First-principles data

Calculations on tetragonal Fe₅Ga₂Si in I4/mmm, tetragonal with r2SCAN meta-GGA yield an energy of formation of -0.1 eV per atom.
With r2SCAN meta-GGA, we obtain for hexagonal YHf₃N₄ in P6₃/mmc, hexagonal an energy of formation of -1.9 eV per atom.
Calculations on rhombohedral ScTi₂N₂(011̄5) in R3̄m, rhombohedral with r2SCAN meta-GGA yield a work function of 3.5 eV.
Calculations on tetragonal CaHg₂Bi in I4/mmm, tetragonal with r2SCAN meta-GGA yield a density of 10.06 g/cm³, an energy above competing phases of 24 meV/atom, a cohesive energy of 1.77 eV/atom and a states at Fermi level of 0.26 per eV per atom.
With r2SCANh, we obtain for triclinic Sn(PO₄)(OH) in P1̄, triclinic a static permittivity of 6.
Calculations on orthorhombic NaP in P2₁2₁2₁, orthorhombic with r2SCAN meta-GGA yield a shear modulus of 15 GPa and a Young's modulus of 38 GPa.
With Boltzmann equation in the hybrid HSE06, with Cu's mass set to 197, we obtain for CuSc5Se4 in I4/m (temperature: 300, grain: 20, mass of: Cu, mass: 197.0) (remark: without scattering by electrons; metallic, and in good metals electrons carry most of the heat; the lattice part leaves out scattering by electrons, so may be too high) a mean lattice thermal conductivity at 300 K by the Boltzmann equation in HSE06, with one element's mass changed of 9.79 W/(m K), a lattice thermal conductivity in its best direction at 300 K by the Boltzmann equation in HSE06, with one element's mass changed of 15.02 W/(m K), a lattice thermal conductivity in its worst direction at 300 K by the Boltzmann equation in HSE06, with one element's mass changed of 7.17 W/(m K), a ratio of the best direction's lattice thermal conductivity to the worst's at 300 K by the Boltzmann equation in HSE06, with one element's mass changed of 2.09, a mean lattice thermal conductivity with one isotope of each element at 300 K by the Boltzmann equation in HSE06, with one element's mass changed of 10.23 W/(m K) and a lattice thermal conductivity along a at 300 K by the Boltzmann equation in HSE06, with one element's mass changed of 7.17 W/(m K).
With r2SCAN meta-GGA, we obtain for trigonal CaZn₇O₈ in P3m1, trigonal a lattice thermal conductivity along a at 300 K by the Boltzmann equation in r2SCAN of 12.64 W/(m K), a lattice thermal conductivity along b at 300 K by the Boltzmann equation in r2SCAN of 12.64 W/(m K), a lattice thermal conductivity along c at 300 K by the Boltzmann equation in r2SCAN of 13.66 W/(m K), a free path beyond which half of the heat is carried at 300 K by the Boltzmann equation in r2SCAN of 41.5 nm, a mean lattice thermal conductivity with one isotope of each element at 300 K by the Boltzmann equation in r2SCAN of 13.64 W/(m K) and a share of the heat-carrying phonons' scattering that is by four-phonon collisions in r2SCAN at 300 K of 8.8 %.
Calculations on La2Sn2O7 in Fd-3m with r2SCAN meta-GGA yield a calculated band gap of 3.5 eV. Experiment gives it a band gap of 4.5 eV (pyrochlore).
Calculations on tetragonal Sc₄GeS₃ in I4/mmm, tetragonal with r2SCAN meta-GGA yield a resistivity at 300 K of a square wire 8 nm wide in r2SCAN, with any correction for spin-orbit coupling of 35.4 μΩ cm, a Drude lifetime of the electrons at 300 K in r2SCAN, with any correction for spin-orbit coupling of 10.6 fs, a phonon-limited resistivity at 77 K by Ziman's formula in r2SCAN, with any correction for spin-orbit coupling of 2.43 μΩ cm, a plasma energy in r2SCAN, with any correction for spin-orbit coupling of 4.59 eV, a rise of the phonon-limited resistivity with temperature at 300 K in r2SCAN, with any correction for spin-orbit coupling of 0.383 % per K and a ratio of the highest to the lowest resistivity by direction in r2SCAN, with any correction for spin-orbit coupling of 1.03.
With vdW-DF-cx, we obtain for tetragonal Rh₅Cu in P4/mmm, tetragonal a density of 12.03 g/cm³, an energy above competing phases of 40 meV/atom and a states at Fermi level of 1.29 per eV per atom.
With HSE06 hybrid DFT, we obtain for tetragonal CaB₂C₂ in I4/mcm, tetragonal a net moment of 0.0 μB per atom.
Calculations on pyrite-type ZnSe₂ with HSEsol yield a volume of 20 Å³ per atom.
Calculations on orthorhombic NbPt₂ in Immm, orthorhombic with r2SCAN meta-GGA yield a spin polarisation of the current, negative for the minority spin of 0.00 %, a lowest plasma frequency of any direction of 3.78 eV, a highest plasma frequency of any direction of 8.42 eV, a resistivity times mean free path of 8.7 10⁻¹⁶ Ω m², a resistivity times mean free path, along the best axis of 5.0 10⁻¹⁶ Ω m² and a resistivity times mean free path, along the worst axis of 23.8 10⁻¹⁶ Ω m².
Calculations on monoclinic AgPS₃ in C2/m, monoclinic with r2SCAN meta-GGA yield a shear modulus of 8 GPa and a Young's modulus of 21 GPa.
Calculations on monoclinic CsBaBi₂ in C2/m, monoclinic with r2SCAN meta-GGA yield a density of 6.06 g/cm³, an energy above competing phases of 80 meV/atom, a cohesive energy of 2.55 eV/atom and a states at Fermi level of 0.15 per eV per atom.
Calculations on rhombohedral Y₃VO₆(112̄3) in R3̄, rhombohedral with r2SCAN meta-GGA (remark: may be polar) yield a surface energy of 1.3 J/m².
With r2SCAN meta-GGA, we obtain for cubic Ca₆VO₈ in Fm3̄m, cubic (remark: the magnetic order is undecided) a net moment of 0.0 μB per atom.
With Boltzmann equation in r2SCAN, we obtain for monoclinic YAl₃O₆ in C2/c, monoclinic a share of the lattice thermal conductivity that is tunnelling between modes at 300 K by the Boltzmann equation in r2SCAN of 7.96 %, a ratio of the best direction's lattice thermal conductivity to the worst's at 300 K by the Boltzmann equation in r2SCAN of 1.34, a lattice thermal conductivity in its worst direction at 300 K by the Boltzmann equation in r2SCAN of 7.39 W/(m K), a mean width of the phonons, as a share of their frequency, at 300 K by the Boltzmann equation in r2SCAN of 1.50 % and a mean lattice thermal conductivity in r2SCAN at 300 K of 8.3 W/(m K).
Calculations on Ba2MnS3 in Pnma with HSE06 hybrid DFT yield a calculated band gap of 2.8 eV.
Calculations on rhombohedral Ho₂GeBr₂ in R3̄m, rhombohedral with HSE06+D3 yield a density of 6.89 g/cm³ and an energy above competing phases of -36 meV/atom.
Calculations on Ruddlesden–Popper Ba₃Zr₂O₇ with r2SCAN+rVV10 yield an energy of formation of -3.5 eV per atom.
Calculations on orthorhombic Zr₃TiO₈ in Fmm2, orthorhombic with r2SCAN+rVV10 yield an energy of formation of -3.7 eV per atom.
Calculations on imiterite (Ag2HgS2) in P21/c with DD-r2SCANH with spin-orbit coupling yield a calculated band gap of 1.5 eV.